First-principles data

With RPBE//r2SCAN+rVV10, we obtain for a neutral Sb atom on N's site in unpassivated clean InN(10-10) surface (surface cell area 1.61 nm²) (remark: r2SCAN+rVV10 missed its lab check) an E(top layer) − E(layer 6) of -3.67 eV, a segregation energy, 6th atomic layer → 2nd atomic layer (negative = favourable) of -1.36 eV and a layer-6-to-layer-4 segregation energy, negative values favour segregation of -0.13 eV.
With RPBE//r2SCAN+rVV10, we obtain for a neutral Ge atom on In's site in unpassivated clean InAs(110) surface (surface cell area 1.57 nm²) (remark: r2SCAN+rVV10 missed its lab check) an E(top layer) − E(layer 6) of -0.28 eV, a segregation energy, 6th atomic layer → 2nd atomic layer (negative = favourable) of -0.01 eV, a segregation energy from the 6th to the 3rd atomic layer, negative if favorable of -0.07 eV and a layer-6-to-layer-4 segregation energy, negative values favour segregation of 0.00 eV.
Calculations on a neutral S atom on N's site in unpassivated clean AlN(10-10) surface (surface cell area 1.23 nm²) with HSE06-D3(BJ)//r2SCAN+rVV10 (remark: r2SCAN+rVV10 missed its lab check; the reference's carrier lies at the surface, so it depends on that one's depth) yield an E(top layer) − E(layer 6) of -3.26 eV, a segregation energy, 6th atomic layer → 2nd atomic layer (negative = favourable) of -1.04 eV, a segregation energy from the 6th to the 3rd atomic layer, negative if favorable of -0.75 eV and a layer-6-to-layer-4 segregation energy, negative values favour segregation of -0.34 eV.
Calculations on a neutral Bi atom on As's site in clean AlAs(110) (1.36 nm² cell) with RPBE//r2SCAN+rVV10 (remark: r2SCAN+rVV10 missed its lab check) yield an E(top layer) − E(layer 6) of -0.92 eV, a segregation energy, 6th atomic layer → 2nd atomic layer (negative = favourable) of -0.14 eV, a segregation energy from the 6th to the 3rd atomic layer, negative if favorable of -0.15 eV and a layer-6-to-layer-4 segregation energy, negative values favour segregation of -0.02 eV.